Computed values

At the PET-OMAD-S (machine-learned potential) level, CdAlBiTe [R3m] shows a G_H of 17.39 GPa, a polycrystalline Young's modulus (Hill) of 45.64 GPa, a c11 of 66.70 GPa, a c12 of 27.74 GPa, a c13 of 25.83 GPa and a c33 of 73.10 GPa.

According to PET-OMat-S (machine-learned potential), TiAgSn [F4̄3m] (remark: not the ground state) has a G_H of 23.84 GPa, a polycrystalline Young's modulus (Hill) of 65.08 GPa, a c11 of 94.51 GPa, a c12 of 73.09 GPa, a c44 of 40.40 GPa and a Poisson's ratio (Voigt–Reuss–Hill average) of 0.365.

According to MACE-MPA-0+D3(BJ) (machine-learned potential), RbK₄AuBi₂ [R3̄m] has a G_H of 6.21 GPa, a polycrystalline Young's modulus (Hill) of 16.71 GPa, a c11 of 33.80 GPa, a c12 of 14.96 GPa, a c13 of 7.72 GPa and a c33 of 34.92 GPa.

According to MACE-MPA-0 (machine-learned potential), KVCl₆ [F4̄3m] has a G_H of 2.65 GPa, a polycrystalline Young's modulus (Hill) of 6.92 GPa, a c11 of 8.32 GPa, a c12 of 4.80 GPa, a c44 of 3.48 GPa and a Poisson's ratio (Voigt–Reuss–Hill average) of 0.307.

According to DFT-r2SCAN, Ge₄S₂SeTe [Cm] (remark: doubtful: it relaxed to a cell whose proportions differ from the given one's by over 8%) has a G_H of 16.10 GPa, a polycrystalline Young's modulus (Hill) of 40.28 GPa, a Poisson's ratio (Voigt–Reuss–Hill average) of 0.251, an isotropic aggregate V_P of 3.171 km s⁻¹ and a transverse acoustic velocity v_T in polycrystalline form of 1.828 km s⁻¹.

At the PET-MAD-S 1.6 (machine-learned potential) level, Y₆MoO₁₂ [R3̄] shows a G_H of 68.93 GPa, a polycrystalline Young's modulus (Hill) of 178.9 GPa, a c11 of 232.6 GPa, a c12 of 118.0 GPa, a c13 of 92.10 GPa and a c33 of 258.4 GPa.

According to PET-OMAD-S (machine-learned potential), Hg3Zn5S5Se3 [P3m1] has a G_H of 23.21 GPa, a polycrystalline Young's modulus (Hill) of 61.95 GPa, a c11 of 89.17 GPa, a c12 of 47.33 GPa, a c13 of 42.39 GPa and a c33 of 121.7 GPa.

At the DFT-PBEsol level, Hg3STe2 [Cmc21] shows a G_H of 14.03 GPa, a polycrystalline Young's modulus (Hill) of 38.24 GPa, a Poisson's ratio (Voigt–Reuss–Hill average) of 0.363, an isotropic aggregate V_P of 2.874 km s⁻¹, a transverse acoustic velocity v_T in polycrystalline form of 1.332 km s⁻¹ and a θ_D from elastic constants of 142.0 K.

According to SevenNet-0 (machine-learned potential), Mg₅S₄Te [I4̄m2] has a G_H of 16.38 GPa, a polycrystalline Young's modulus (Hill) of 43.86 GPa, a c11 of 73.81 GPa, a c12 of 24.60 GPa, a c13 of 37.67 GPa and a c33 of 61.07 GPa.

According to MACE-MPA-0 (machine-learned potential), Hf₂CGe [R3m] has a G_H of 77.70 GPa, a polycrystalline Young's modulus (Hill) of 200.2 GPa, a c11 of 256.5 GPa, a c12 of 116.8 GPa, a c13 of 103.5 GPa and a c33 of 260.8 GPa.

According to PET-OMat-S (machine-learned potential), KCd₂GaSe₄ [I4̄] has a G_H of 7.61 GPa, a polycrystalline Young's modulus (Hill) of 21.31 GPa, a c11 of 42.81 GPa, a c12 of 30.81 GPa, a c13 of 31.16 GPa and a c33 of 49.88 GPa.

According to GFN1-xTB (tight binding), Al4NP2As [Pm] has a G_H of 34.13 GPa, a polycrystalline Young's modulus (Hill) of 88.30 GPa, a Poisson's ratio (Voigt–Reuss–Hill average) of 0.294, an empirically predicted hardness H_V of 5.153 GPa, an isotropic aggregate V_P of 6.433 km s⁻¹ and a transverse acoustic velocity v_T in polycrystalline form of 3.477 km s⁻¹.

At the PET-OMat-S (machine-learned potential) level, NaLaVO4 [P4/nmm] (remark: not the ground state) shows a G_H of 44.93 GPa, a polycrystalline Young's modulus (Hill) of 118.4 GPa, a c11 of 192.2 GPa, a c12 of 46.43 GPa, a c13 of 91.83 GPa and a c33 of 129.2 GPa.

At the PET-MAD-S 1.6 (machine-learned potential) level, VTaP₂ [Imm2] shows a G_H of 109.0 GPa, a polycrystalline Young's modulus (Hill) of 272.2 GPa, a Poisson's ratio (Voigt–Reuss–Hill average) of 0.248, an isotropic aggregate V_P of 6.229 km s⁻¹, a transverse acoustic velocity v_T in polycrystalline form of 3.605 km s⁻¹ and a θ_D from elastic constants of 488.1 K.

According to PET-OMAD-S (machine-learned potential), CdZnHg2Se3Te [Cm] has a G_H of 15.96 GPa, a polycrystalline Young's modulus (Hill) of 43.17 GPa, an ω_max(Γ) of the simulation cell of 191.5 cm-1, a formation energy referenced to the Cm phases of CdZn₃Se₃Te and CdHg₃Se₃Te of 7.717 meV per atom, a Poisson's ratio (Voigt–Reuss–Hill average) of 0.353 and an isotropic aggregate V_P of 3.188 km s⁻¹.

At the DFT (LDA) level, Cs₂ZnCl₂Br₂ [I4/mmm] shows a G_H of 7.60 GPa, a polycrystalline Young's modulus (Hill) of 20.70 GPa, a c11 of 41.19 GPa, a c12 of 17.97 GPa and a c13 of 15.12 GPa.

At the MACE-MPA-0+D3(BJ) (machine-learned potential) level, Rb₂CaCd₂O₄ [C2/m] shows a G_H of 23.82 GPa, a polycrystalline Young's modulus (Hill) of 60.55 GPa, a Poisson's ratio (Voigt–Reuss–Hill average) of 0.271, an isotropic aggregate V_P of 3.972 km s⁻¹, a transverse acoustic velocity v_T in polycrystalline form of 2.227 km s⁻¹ and a θ_D from elastic constants of 275.6 K.

According to DFT (LDA), CsLi3Br4 [Pm-3m] has a G_H of 9.54 GPa, a polycrystalline Young's modulus (Hill) of 24.96 GPa, an ω_max(Γ) of the simulation cell of 198.3 cm-1, a Poisson's ratio (Voigt–Reuss–Hill average) of 0.308, an isotropic aggregate V_P of 3.223 km s⁻¹ and a transverse acoustic velocity v_T in polycrystalline form of 1.696 km s⁻¹.

According to Stillinger-Weber (force field), Cd2HgSe2S [Cm] has a G_H of 29.16 GPa, a polycrystalline Young's modulus (Hill) of 74.59 GPa, an ω_max(Γ) of the simulation cell of 355.6 cm-1, a Poisson's ratio (Voigt–Reuss–Hill average) of 0.279, an isotropic aggregate V_P of 3.872 km s⁻¹ and a transverse acoustic velocity v_T in polycrystalline form of 2.143 km s⁻¹.

At the DFT-PBEsol level, La₄S₄TeSe [C2/m] shows a G_H of 14.02 GPa, a polycrystalline Young's modulus (Hill) of 38.38 GPa, an ω_max(Γ) of the simulation cell of 288.8 cm-1, a formation energy referenced to the Immm phases of La₂S₂Te and La₂S₂Se of 8.71 meV per atom, a Poisson's ratio (Voigt–Reuss–Hill average) of 0.369 and an isotropic aggregate V_P of 3.909 km s⁻¹.

At the MACE-MPA-0 (machine-learned potential) level, InAl₇N₅As₃ [Pm] shows a G_H of 41.40 GPa, a polycrystalline Young's modulus (Hill) of 111.2 GPa, an ω_max(Γ) of the simulation cell of 693.6 cm-1, a Poisson's ratio (Voigt–Reuss–Hill average) of 0.343, an empirically predicted hardness H_V of 6.251 GPa and an isotropic aggregate V_P of 6.509 km s⁻¹.

According to PET-MAD-S 1.6 (machine-learned potential), PdGa2 [I4/mcm] has a G_H of 25.04 GPa, a polycrystalline Young's modulus (Hill) of 69.47 GPa, a c11 of 130.1 GPa, a c12 of 105.8 GPa, a c13 of 76.45 GPa and a c33 of 149.7 GPa.

At the SevenNet-0 (machine-learned potential) level, Mg₆Hf₂ZrIn₃ [C2/m] shows a G_H of 18.48 GPa, a polycrystalline Young's modulus (Hill) of 50.85 GPa, an ω_max(Γ) of the simulation cell of 231.2 cm-1, a formation energy referenced to the P4/mmm phases of Mg₂HfIn and Mg₂ZrIn of 0.067 meV per atom, a Poisson's ratio (Voigt–Reuss–Hill average) of 0.376 and an isotropic aggregate V_P of 3.920 km s⁻¹.

At the PET-OMat-S (machine-learned potential) level, Hf₂WSb [P4/mmm] shows a G_H of 51.89 GPa, a polycrystalline Young's modulus (Hill) of 138.4 GPa, a c11 of 212.7 GPa, a c12 of 119.1 GPa, a c13 of 94.72 GPa and a c33 of 205.0 GPa.

At the PET-OMat-S (machine-learned potential) level, CrW2 [C2/m] shows a G_H of 121.2 GPa, a polycrystalline Young's modulus (Hill) of 315.8 GPa, a Poisson's ratio (Voigt–Reuss–Hill average) of 0.302, an isotropic aggregate V_P of 5.215 km s⁻¹, a transverse acoustic velocity v_T in polycrystalline form of 2.775 km s⁻¹ and a θ_D from elastic constants of 376.4 K.

At the PET-OMAD-S (machine-learned potential) level, K₂Li₂SeS [Imma] shows a G_H of 16.36 GPa, a polycrystalline Young's modulus (Hill) of 40.64 GPa, an ω_max(Γ) of the simulation cell of 387.0 cm-1, a formation energy referenced to the P4/nmm phases of KLiSe and KLiS of 4.309 meV per atom, a Poisson's ratio (Voigt–Reuss–Hill average) of 0.242 and an isotropic aggregate V_P of 4.376 km s⁻¹.

At the PET-OMat-S (machine-learned potential) level, CsNaMg₂As₂ [P4mm] shows a G_H of 10.83 GPa, a polycrystalline Young's modulus (Hill) of 27.46 GPa, a c11 of 57.21 GPa, a c12 of 3.55 GPa, a c13 of 9.49 GPa and a c33 of 26.29 GPa.

According to SevenNet-l3i5 (machine-learned potential), Lu₂NiZn [Amm2] has a G_H of 15.40 GPa, a polycrystalline Young's modulus (Hill) of 42.89 GPa, a Poisson's ratio (Voigt–Reuss–Hill average) of 0.393, an isotropic aggregate V_P of 3.025 km s⁻¹, a transverse acoustic velocity v_T in polycrystalline form of 1.271 km s⁻¹ and a θ_D from elastic constants of 156.0 K.

According to MACE-MPA-0 (machine-learned potential), Rb₂AcBiS₄ [P2/m] has a G_H of 20.16 GPa, a polycrystalline Young's modulus (Hill) of 50.84 GPa, a Poisson's ratio (Voigt–Reuss–Hill average) of 0.261, an isotropic aggregate V_P of 3.581 km s⁻¹, a transverse acoustic velocity v_T in polycrystalline form of 2.037 km s⁻¹ and a θ_D from elastic constants of 213.7 K.

At the DFT-PBEsol level, TlGa₃Al₂N₆ [P3m1] shows a G_H of 89.07 GPa, a polycrystalline Young's modulus (Hill) of 228.1 GPa, a c11 of 298.5 GPa, a c12 of 114.2 GPa, a c13 of 94.75 GPa and a c33 of 355.1 GPa.

According to PET-MAD-S 1.6 (machine-learned potential), CdZnSi₂As₄ [I4̄] has a G_H of 38.76 GPa, a polycrystalline Young's modulus (Hill) of 97.35 GPa, a c11 of 103.1 GPa, a c12 of 49.16 GPa, a c13 of 49.42 GPa and a c33 of 95.99 GPa.

According to PET-OMat-S (machine-learned potential), Sr₂Ga₃Ge [Pmm2] has a G_H of 34.27 GPa, a polycrystalline Young's modulus (Hill) of 80.88 GPa, a Poisson's ratio (Voigt–Reuss–Hill average) of 0.180, an isotropic aggregate V_P of 4.239 km s⁻¹, a transverse acoustic velocity v_T in polycrystalline form of 2.648 km s⁻¹ and a θ_D from elastic constants of 293.6 K.